- CuAu-ordered GaP₀.₅As₀.₅, biaxially strained by +2.25% in the (001) plane, cell otherwise fixed: GFN1-xTB (tight binding) energy relative to the unstrained structure 9.647 meV atom⁻¹, ⟨σ∥⟩ (tension positive) 2.832 GPa
- cubic ZnSe, -2.4% (001) biaxial strain: PBE+D3 energy relative to the unstrained structure 6.826 meV atom⁻¹, ⟨σ∥⟩ (tension positive) -1.994 GPa
- barium copper selenide (BaCu₂Se₂) in #139, -1% (001) biaxial strain: DFT-PBEsol energy relative to the unstrained structure 1.478 meV atom⁻¹, ⟨σ∥⟩ (tension positive) -1.109 GPa
- fcc Pt, -3% (001) biaxial strain: EAM (force field) energy relative to the unstrained structure 9.528 meV atom⁻¹, ⟨σ∥⟩ (tension positive) -3.754 GPa
- ordered Ga₀.₂₅Al₀.₇₅N in #121, -3% (100) biaxial strain: DFT-PBE energy relative to the unstrained structure 18.07 meV atom⁻¹, ⟨σ∥⟩ (tension positive) -9.131 GPa
- ZB InP, +2% (110) biaxial strain: GFN1-xTB (tight binding) energy relative to the unstrained structure 7.379 meV atom⁻¹, ⟨σ∥⟩ (tension positive) 2.213 GPa
- hcp Ag in #194, biaxially strained by +1% in the (0001) plane, cell otherwise fixed: DFT-r2SCAN (remark: doubtful) energy relative to the unstrained structure 2.350 meV atom⁻¹
- galena (PbS) in Fm-3m, +2.4% biaxial strain in the (001) plane: DFT (LDA) energy relative to the unstrained structure 13.54 meV atom⁻¹, ⟨σ∥⟩ (tension positive) 3.543 GPa
- cubic CdS in #216, +2% (111) biaxial strain: DFT (LDA) energy relative to the unstrained structure 6.282 meV atom⁻¹, ⟨σ∥⟩ (tension positive) 2.046 GPa
- GaBAsSb in #160, +0.8% (0001) biaxial strain: DFT-r2SCAN energy relative to the unstrained structure 1.668 meV atom⁻¹, ⟨σ∥⟩ (tension positive) 1.598 GPa
- wurtzite GaN in #186, [0001] axis strained uniaxially by -2%: DFT-PBE energy relative to the unstrained structure 5.205 meV atom⁻¹, longitudinal stress in uniaxial tension (+) or compression (−) -6.931 GPa
- barium copper sulfide (BaCu₂S₂) in #139, +1% (001) biaxial strain: PET-OMat-S+D3(BJ) (machine-learned potential) energy relative to the unstrained structure 1.623 meV atom⁻¹, ⟨σ∥⟩ (tension positive) 1.364 GPa
- Zr₂N₂S in #164, +1.5% (0001) biaxial strain: CHGNet 0.3.0 (machine-learned potential) energy relative to the unstrained structure 4.222 meV atom⁻¹, ⟨σ∥⟩ (tension positive) 2.914 GPa
- wurtzite AlN in #186, uniaxial ε_[112̄0] = +1.5%, ε⊥ = 0: PET-MAD-S 1.6 (machine-learned potential) energy relative to the unstrained structure 2.769 meV atom⁻¹, longitudinal stress in uniaxial tension (+) or compression (−) 5.537 GPa
- hcp Lu, +3% (0001) biaxial strain: MACE-MPA-0 (machine-learned potential) energy relative to the unstrained structure 12.57 meV atom⁻¹, ⟨σ∥⟩ (tension positive) 2.153 GPa
- rock-salt CaS, [001] axis strained uniaxially by -1%: MACE-MPA-0+D3(BJ) (machine-learned potential) energy relative to the unstrained structure 0.981 meV atom⁻¹, longitudinal stress in uniaxial tension (+) or compression (−) -1.425 GPa